formula; space group; system; functional; extinction ratio of the wire-grid polarizer at 193 nm [dB]; wire grid polariser transmission at 193 nm [%]
α-Pb3O2(SO4); -; gap: HSE06, wavelength: 193, period: 100, width: 30, height: 150; Meep, on r2SCAN with the gap of HSE06; 32.9; 29
Sn3WO6; P2_1/m; -; Meep, on r2SCAN with the gap of HSE06; 40.9; 27
LiGaS2; Pna2_1; -; Meep, on r2SCAN with the gap of HSE06; 40.7; 19
Pd5GaBr2; I4/mmm; -; Meep, on r2SCAN; 22.1; 29
HgIn4Te3; P2/c; -; Meep, on r2SCAN+rVV10; 8.9; 24
NaBi2TaO6; Pa-3; -; Meep, on r2SCAN with the gap of HSE06; 35.6; 24